Calculated properties

Task: estimate the DFT-PBE result for the (010) face of Pd1 Pt1 Se4 [P2_1/c, no. 14] (film 5.9 angstroms in thickness).
Answer: EA 4.22 eV

Q: What does DFT-r2SCAN give for a sheet of HfSnPt2S8?
A: The heat of formation is -0.74 eV/atom.

Q: What does DFT-r2SCAN give for the (11-20) face of Al1 As3 Ga2 [P3m1, no. 156] (film 4.0 angstroms in thickness)?
A: The EA is 3.60 eV.

Task: estimate the DFT-PBE result for Cu3 In1 O2 [R-3m, no. 166].
Answer: bulk elastic modulus 47 GPa

Task: estimate the DFT-HSE06 result for Bi2 S3 Sb2 Se3 [Cm, no. 8].
Answer: theoretical bandgap energy 0.48 eV

Q: What does optB86b-vdW give for Mo1 S1 Te1 [P-3m1, no. 164] (remark: doubtful: it includes the strain energy of another functional's geometry)?
A: The heat of formation is -0.58 eV/atom.

Task: estimate the DFT-PBE result for As1 K2 O6 Ta1 [Fm-3m, no. 225].
Answer: bulk elastic modulus 173 GPa

Task: estimate the DFT-PBE result for an oxygen atom occupying a phosphorus lattice site in As1 Fe2 Li2 P1 [P4mm, no. 99] (sublattice concentration 1/4).
Answer: a 3.691 Å, unit cell dimension c 6.021 Å, avg. dopant–NN distance (4 neighbors) 1.953 Å and ΔV_atom/V_atom -2.044 %

Q: What does PET-OMat-S (machine-learned potential) give for Al1 N2 Sc1 [P3m1, no. 156]?
A: The mean atomic volume is 12.6 A^3/atom.

Q: What does DFT-PBE give for a germanium atom occupying an arsenic lattice site (10-fold site) in Ag1 As4 Co1 [R-3m, no. 166] (dopant: Ge, 25%)?
A: The electronic density of states near the Fermi level (within about 0.4 eV) is 0.518 states/eV per atom.

Task: estimate the bond-order (force field) result for the (10-10) face of wurtzite CdTe [P6_3mc, no. 186] (film 16.2 angstroms in thickness).
Answer: surface energy 0.49 J/m2

Task: estimate the DFT-PBEsol result for the (101) surface of Ba3Sc2O6 [I4/mmm] (8.1 Å film).
Answer: ionisation energy 4.29 eV